First-principles data

formula	case	theory	remark	result
a-SiO2 (4.1 OH/nm²)	reaction O-H* + PH3 → O-PH2* + H2, supercell area 1.45 nm², p_gas = 10 Pa	transition-state theory on optB88-vdW//r2SCAN+rVV10	r2SCAN+rVV10 missed its lab check on sticking probabilities; one patch of a glass that a learned potential made; the slab has a lower form	log10 of the site-normalised net rate (s⁻¹) at 150 °C, parallel reactions not considered -26.8; log10 of the site-normalised net rate (s⁻¹) at 250 °C, parallel reactions not considered -21.5; log10 of the site-normalised net rate (s⁻¹) at 350 °C, parallel reactions not considered -18.0; log10 of the site-normalised net rate (s⁻¹) at 450 °C, parallel reactions not considered -15.4
bare TiN(100)	reaction MoO2Cl2 → MoO2Cl2* (between the inhibitors) at a full inhibitor layer of 1-hexyne (bound by BuCCH → C6H9* + ½ H2; 5.6 per nm²), less one molecule per cell,, 1.78 nm² cell, gas at 10 Pa	transition-state theory on optB88-vdW//r2SCAN+rVV10	not checked against measurements; from a constrained structure, not a true saddle; the top may be a constrained point on the way into the layer; with estimated vibrations	log10 of the site-normalised net rate (s⁻¹) at 250 °C, parallel reactions not considered 2.0; log10 of the site-normalised net rate (s⁻¹) at 400 °C, parallel reactions not considered 1.5; log10 of the site-normalised net rate (s⁻¹) at 550 °C, parallel reactions not considered 1.2